Calculated properties

PET-OMAD-S (machine-learned potential) run on MgYAu2 [P63/mmc] finished: mean atomic volume = 20.5 Å3/atom
PET-MAD-S 1.6 (machine-learned potential) run on MgPd5Cd2 [#139] finished: isotropic shear modulus μ (Hill approximation) = 38.89 GPa, E_VRH = 105.3 GPa, single-crystal elastic constant C11 = 170.3 GPa, single-crystal elastic constant C12 = 72.24 GPa, single-crystal elastic constant C13 = 115.5 GPa, single-crystal elastic constant C33 = 139.7 GPa
r2SCAN meta-GGA run on Pd2Cu3In2 [#12] finished: bulk elastic modulus = 133 GPa
vdW-DF2 run on BaGa2PbO6 [#148] finished: theoretical smallest valence-to-conduction band gap at the same k-point = 1.500 eV
DFT-LDA run on CTe2 [Pbcn] finished: theoretical smallest valence-to-conduction band gap at the same k-point = 0.439 eV
HISS run on Ba3BiAs4 [#71], uniaxially strained by +1.5% along [001] finished: E_strain = 1.183 meV atom⁻¹, σ_uniaxial (tensile > 0) = 0.764 GPa
DFT (PBEsol) run on ScCo2Ga4 [#166], in the unit cell of ScIr2Ga4 finished: theoretical electronic band gap = 0.00 eV
WC run on LaYSi2O7 [#12], ordering with C2 symmetry, 67% of pairs unlike (remark: doubtful: it includes the strain energy of another functional's geometry) finished: E_rel (reference: C2 ordering, 100% unlike pairs) = 0.770 meV atom⁻¹